Simulation summary

When C on N's site next to a vacancy of N in h-BN (P63/mmc) (at the measured lattice, charge +1, spin 1/2, about Cs symmetry, nucleus: N with 3 B at 1.41 to 1.47 Å, 2.48 Å from the atom with the most spin) is calculated with HSE06, the ¹⁴N Fermi contact hyperfine constant is 1.63 MHz, the axial part b of the ¹⁴N hyperfine interaction (A∥ = a$_{iso}$ + 2b) is 2.37 MHz, the ¹⁴N NQCC is -0.73 MHz, the electric field gradient asymmetry parameter is 0.60, the Voronoi spin population of the atom is 0.043 electrons and the N$_s$↑ − N$_s$↓ in the atom's PAW sphere is 0.001 electrons.

We ran r²SCAN on HSE06 geometries on a vanadium-on-Al substitution in wurtzite aluminium nitride (charge +1, spin 1/2, about Cs symmetry, nucleus: N with 1 V at 1.87 Å and 3 Al at 1.92 to 1.96 Å, 1.87 Å from the atom with the most spin) (remark: sensitive to the k-mesh; in a test radical the isotropic part was over 25% off the all-electron value) and found that its ¹⁴N Fermi contact hyperfine constant is -3.65 MHz and its axial part b of the ¹⁴N hyperfine interaction (A∥ = a$_{iso}$ + 2b) is 1.17 MHz.

When the Pd$_{Ga}$ defect in wurtzite gallium mononitride (charge +1, spin 1, about C3v symmetry, nucleus: N with 4 Ga at 1.93 to 1.95 Å, 4.92 Å from the atom with the most spin, mean of 6 alike) is calculated with PBEsol on HSE06 geometries, the ¹⁴N Fermi contact hyperfine constant is 1.67 MHz, the axial part b of the ¹⁴N hyperfine interaction (A∥ = a$_{iso}$ + 2b) is 0.69 MHz, the ¹⁴N NQCC is 0.11 MHz and the Voronoi spin population of the atom is 0.025 electrons.